gas-phase dissociative ionization e⁻ + LaPhCl2 → LaPhCl + Cl⁺ + 2 e⁻ | CCSD(T)//ωB97X-D3(BJ) (remark: not checked against measurements) | thermochemical onset at 0 K: 18.18 eV
fluorine incorporated in place of oxygen in an amorphous oxide of In, Ga and Zn in the atomic ratio 5:1:6, at an O site originally bonded to Zn at 2.02 Å, In at 2.14 Å, Zn at 2.24 Å, In at 2.36 Å | DFT-HSE06 (remark: a learned potential made the glass; not checked against measurements; one site in one model) | Fermi level, counted upwards from the conduction band minimum, at which the ion takes two electrons and parts into a neutral O vacancy and a distant ion (charge +1): 0.67 eV
pristine bixbyite Sc₂O₃(111) surface, reaction Sc* + BCl3(g) → [1 B in Sc's place]* + ScCl3(g) at a top Sc atom (originally bonded to 5 O), 1.67 nm² cell | rev-vdW-DF2//r2SCAN+rVV10 (remark: not checked against measurements) | reaction energy for the conversion step: 1.31 eV
m-HfO₂, S–Zr complex (S_O–Zr_Hf), charge +1, spin 1/2, on the O site with 3 Hf at a mean 2.08 Å, about C1 symmetry, nucleus: Zr with 6 O at 2.04 to 2.23 Å and 1 S at 2.89 Å, part of the defect, 2.89 Å from the atom with the most spin | PBEsol on HSE06 geometries (remark: this charge is never the stable one; the isotropic part lacks core polarization) | axial hyperfine parameter b of ⁹¹Zr (defined by A∥ = a + 2b): -2.96 MHz
hydroxylated monoclinic ZrO2(001), with 7.5 bridging OH per nm², surface Zr atom (bonded to 6 O, and to Cl of the adsorbate; 1.1 Å below the adsorbate-free surface's top heavy atom) beside the adsorbed product of the step O-H* + AlMe2Cl → O-AlMeCl* + CH4, coverage 0.93 per nm² | HSE06 ΔSCF on r2SCAN+rVV10 geometries (remark: its lab check passed, but had no case like this; its calibration, in a metal, may not carry over; the product may have lower forms; less sure for a transition metal in a compound) | Zr 3d5/2 core ionization energy (relative to the vacuum level of the surface with no adsorbate, calibrated using one experimental peak): 186.67 eV
B₂Zr (P6/mmm, No. 191), vacancy-mediated migration of Si, on Zr's site, paired with a vacancy of Zr | RPBE on r2SCAN geometries (remark: not checked against measurements; activation energies built on it missed their lab check) | migration energy in the (001) plane: 4.28 eV | upper bound on the migration barrier for three-dimensional diffusion: 7.93 eV | peak energy of the highest impurity–vacancy exchange step, measured from the most strongly bound impurity–vacancy pair: 4.28 eV
otherwise clean GaSb(110) surface, reaction PH3(g) + Cl* → PH2* + HCl(g) (exchange with a surface group; the molecule's H atom bonds to the surface group's Cl atom, and the rest of the molecule stays on the surface) at a surface Ga atom, a neighbouring Sb bears H, 1.58 nm² cell | r2SCAN+rVV10 (remark: the saddle may be that of another motion) | ZPE contribution to the surface reaction barrier E_a, referenced to the adsorbed reactant: -0.08 eV | ΔZPE of the transition state relative to the separated reactants: 0.00 eV
corundum (Al₂O₃), Cl–Cl complex (Cl_O–Cl_O), charge +1, spin 1/2, about C1 symmetry, nucleus: O with 4 Al at 1.87 to 1.97 Å, 2.61 Å from the atom with the most spin | DFT-HSE06 (remark: this charge is never the stable one) | l = 1 component of the spin population in the atom's PAW sphere: 0.053 electrons
Al₂O₃ film on the Si(001) substrate, Al atom (bonded to 4 O at 1.71 to 1.86 Å; 4.5 Å from the defect's centre; 3.2 Å into the amorphous Al2O3 from the interface) at a Si dangling bond (backed by two Si and one O) (charge 0; spin moment 1 μB; 0.6 Å into the Si from the interface) in a stack | HSE06 ΔSCF (remark: atoms' shifts narrowly missed their lab check; one small model of the interface; the mean of any spin-split line; the frozen core made Al's shifts 12% off in test molecules) | Al 2p chemical shift relative to the same atom in the absence of the defect: -0.03 eV
HfO₄Zr (Pc, No. 7), F–La complex (F_O–La_Hf), polar orthorhombic phase, Hf and Zr in alternate (001) planes, charge -2, on the O site with 2 Zr at 2.04 to 2.16 Å and 1 Hf at 2.13 Å, atom: O with 2 Zr at 2.06 to 2.29 Å, 1 Hf at 2.18 Å and 1 La at 2.30 Å, 2.3 Å from the defect | PBEsol ΔSCF on r2SCAN geometries (remark: such values missed their lab check) | O 1s core-level shift relative to the same site in the perfect crystal: -0.60 eV | O 1s BE shift referenced to the mean over O sites in the pristine host: -0.38 eV
amorphous GaZnO_x (Ga/Zn = 1/1), 12 O atoms (those within 4 Å of the defect) at an O vacancy holding one H (charge -1; as H on metal; the missing O was bonded to 2 Ga and 1 Zn; nearest metals Zn at 1.7 Å, Ga at 1.9 Å, Zn at 2.5 Å, Zn at 3.0 Å and Ga at 3.1 Å) | DFT-r2SCAN (remark: not checked against measurements; a learned potential made the glass; metals trap two of the electrons; includes a lasting rearrangement of the glass; without the cell's charged background, about 0.2 eV higher per unit of positive charge) | average initial-state O 1s core-level binding energy shift relative to the same atoms in the defect-free structure: -0.05 eV
bare Ir(111), surface Ir atom (bonded to 9 Ir, and to Ni of the adsorbate; level with the adsorbate-free surface's top heavy atom) beside the adsorbed product of the step Ni(CO)4 → Ni(CO)3* + CO*, coverage 0.98 per nm² | r2SCAN ΔSCF on r2SCAN+rVV10 geometries (remark: its lab check passed, but had no case like this; the product may have lower forms) | Ir 4f7/2 binding energy (referenced to the Fermi level, calibrated to one measured line): 60.37 eV | ΔBE(Ir 4f7/2) vs. the substrate peak: -0.44 eV | Ir 4f7/2 initial-state shift vs. the substrate line: -0.44 eV | relaxation contribution to the Ir 4f7/2 chemical shift with respect to the substrate peak: 0.00 eV